formula & space group & case & method & volume [Å³/atom] \\
\hline
Al$_{2}$S$_{2}$Te & I4$_{1}$md, no. 109 & - & PET-OMat-S (machine-learned potential) & 26.3 \\
ordered Zn$_{0.5}$Cd$_{0.5}$TiO$_{3}$ & R3, no. 146 & 2 + 2 superlattice & GGA-PBEsol & 10.7 \\
SnBiTe$_{3}$ & P2$_{1}$/m, no. 11 & - & r²SCAN+rVV10 & 33.4 \\
ordered CoSi$_{0.5}$Ge$_{0.5}$ & C2/m, no. 12 & 2 + 2 superlattice & PET-OMat-S (machine-learned potential) & 12.5 \\
ordered SnZn$_{0.5}$Cd$_{0.5}$Te$_{2}$ & P3m1, no. 156 & 2 + 2 superlattice & r²SCAN+rVV10 & 34.7 \\
Co$_{4}$Ag & R$\bar{3}$m, no. 166 & - & EAM (force field) & 12.5 \\
TaNb2In & P2/m & 1 + 1 superlattice & SevenNet-l3i5 (machine-learned potential) & 19.5 \\
RbAlS$_{2}$ & Ama2, no. 40 & - & PET-OMat-S (machine-learned potential) & 32.9 \\